{"compound": "Ca2Pd2Bi", "space_group": "Immm", "method": "DFT (r2SCAN)", "calculated E_g (with SOC) [eV]": 0.00}
{"compound": "Hg2Ba3P4", "space_group": "C2/m", "method": "r2SCAN+rVV10", "calculated E_g (with SOC) [eV]": 0.00}
{"compound": "AuLa4AsSe2", "space_group": "P2/m", "method": "r2SCAN+rVV10", "calculated E_g (with SOC) [eV]": 0.00}
{"compound": "Sn4Mg", "space_group": "I4/mmm", "method": "DFT (r2SCAN)", "calculated E_g (with SOC) [eV]": 0.00}